DFT results

At the r2SCAN level, FrNaSO4 (P21/m) shows a calculated minimum direct band gap of 5.39 eV, a calculated fundamental gap including spin–orbit effects of 5.33 eV and a calculated minimum vertical band gap in the presence of SOC of 5.39 eV.
At the r2SCAN+U level, CaVF5 (P21/c) shows a calculated minimum direct band gap of 2.01 eV.
At the HSE06 level, OsTe2 (Pnnm) shows a calculated minimum direct band gap of 1.59 eV, a calculated fundamental gap including spin–orbit effects of 1.06 eV and a calculated minimum vertical band gap in the presence of SOC of 1.63 eV.
At the HSE06 level, K2PbGeCl6 (R3) shows a calculated minimum direct band gap of 3.71 eV, a calculated fundamental gap including spin–orbit effects of 3.02 eV and a calculated minimum vertical band gap in the presence of SOC of 3.03 eV.
At the HSE06 level, BiCoO(PO4) (P21/c) shows a calculated minimum direct band gap of 4.59 eV and a calculated fundamental gap including spin–orbit effects of 4.18 eV.
At the HSE06 level, C3H8ON2 (P21212) shows a calculated minimum direct band gap of 6.22 eV and a calculated fundamental gap including spin–orbit effects of 6.22 eV.
At the HSE06 level, AgCd3(CO3)4 (C2) shows a calculated minimum direct band gap of 0.51 eV.
At the HSE06 level, KBiHgBr6 (P312) shows a calculated minimum direct band gap of 3.62 eV, a calculated fundamental gap including spin–orbit effects of 3.06 eV and a calculated minimum vertical band gap in the presence of SOC of 3.08 eV.
At the HSE06 level, Rb2LiInBr6 (Fm-3m) shows a calculated minimum direct band gap of 2.86 eV and a calculated fundamental gap including spin–orbit effects of 2.76 eV.
At the HSE06 level, Ni3OF5 (P2/m) shows a calculated minimum direct band gap of 2.82 eV.
According to HSE06, Na2Ni3(PO4)2(OH)2 (C2/m) has a calculated minimum direct band gap of 5.36 eV.
At the HSE06 level, Tl6MoO12 (R-3) shows a calculated minimum direct band gap of 1.45 eV, a calculated fundamental gap including spin–orbit effects of 1.45 eV and a calculated minimum vertical band gap in the presence of SOC of 1.45 eV.